First-principles data

rhombohedral In2GaP3 [R3, No. 146] by SCAN => conduction-band effective mass 0.10 m_e
monoclinic GaSCl [P2_1/m, No. 11] by rVV10 => softest optical mode frequency at q = 0 (negative if unstable) 67.55 1/cm
TiMo2AlC2 MAX phase by DFT (LDA) => mean density of states in a window of roughly ±0.4 eV centred on EF 0.443 states/eV per atom
rhombohedral Li7TaO6 [R3, No. 146], uniaxial strain ε = -1.2% along [0001] by DFT-r2SCAN => softest optical mode frequency at q = 0 (negative if unstable) 186.4 1/cm, average ε∞ 3.237, static refractive index n(0) averaged over directions 1.799, linear birefringence (e-ray index minus o-ray index) 0.030
monoclinic SrCa2PbTe4 [P2/m, No. 10] by PET-MAD-S 1.6 (machine-learned potential) => ΔEf -1.6 eV per atom
monoclinic Ag2CdSnS3Se [Cm, No. 8] by DFT-HSE06 (remark: without LO-TO splitting) => highest Γ-point phonon frequency 337 1/cm
rhombohedral NiSiO3 [R3c, No. 161] by DFT-r2SCAN => orientationally averaged effective hole mass (harmonic average) 2.421 m_e, max. atomic spin moment ms 1.656 Bohr magnetons
zincblende MgSe, under 1.5 GPa by PET-OMAD-S (machine-learned potential) => Voigt–Reuss–Hill shear modulus 10.96 GPa, Hill-averaged Young's modulus 30.77 GPa, stiffness matrix element C11 61.03 GPa, stiffness matrix element C12 49.59 GPa, stiffness matrix element C44 16.90 GPa, Poisson's ratio from the Hill-averaged bulk and shear moduli 0.404
monoclinic Mg4S2SeTe [Cm, No. 8] by DFT-r2SCAN => ΔEf -1.4 eV per atom
Sr2KTl3O4 [Cm] by rVV10 => computed bandgap 1.5 eV
monoclinic RbKAgAs [P2_1/m, No. 11] by DFT-PBEsol => ΔEf -0.4 eV per atom
rhombohedral Al5P2As2Bi [R3m, No. 160] by DFT-PBEsol => volume per atom 23 Å³ per atom